Cl-terminated Si(111) (one Cl per surface Si atom), one impact of a neutral 25 eV Ar atom, incident along the surface normal, on a trajectory passing 1.72 Å from the Cl atom 2.1 Å above the top and 1.72 Å from the Si atom at the top, substrate at 0 K, at the moment of maximum force on the projectile by RPBE on r2SCAN geometries (remark: not checked against measurements; one trajectory, not a mean) → potential energy (relative to the slab at rest and the projectile far away) 13.69 eV
hydroxylated monoclinic HfO2(-111), with 2.3 terminal OH, 2.3 bridging OH and 2.3 H2O per nm², one impact of a neutral 25 eV Ar atom, incident along the normal, aimed at a point 0.1 Å from the highest Hf atom, on a line that passes 1.78 Å from O 1.0 Å below the top and 0.10 Å from Hf 2.1 Å below the top, slab at 0 K, at the moment of the greatest force on the projectile by DFT (r2SCAN) (remark: not checked against measurements; one trajectory, not a mean) → potential energy (relative to the slab at rest and the projectile far away) 20.11 eV
α-quartz SiO2(0001) with 9.7 geminal silanols per nm², after adding 2.8 HF per nm², one impact of a neutral 50 eV Ar atom, incident along the normal, on a line that passes 1.49 Å from H 2.4 Å above the top and 1.65 Å from O 1.6 Å above the top, slab at 0 K, at the moment of the greatest force on the projectile by DFT (r2SCAN) (remark: not checked against measurements; one trajectory, not a mean) → potential energy (relative to the slab at rest and the projectile far away) 17.77 eV